formula & space group & theory & result \\
\hline
C15 LaRu2 & Fd-3m & optB88-vdW & spin moment of La 0.00 μB; spin moment of Ru 0.00 μB \\
La5Si3 & I4/mcm, tetragonal & MS2 & spin moment of La 0.00 μB \\